DFT results

According to HSE06 ΔSCF on r2SCAN geometries, a Mg_B-v_B pair in h-boron nitride (at the measured lattice, charge -2, atom: B with 4 N at 1.54 to 1.63 Å, 1.6 Å from the defect) (remark: such values missed their lab check, which had only other elements) has a B 1s binding energy shift with respect to the pristine bulk of -1.65 eV.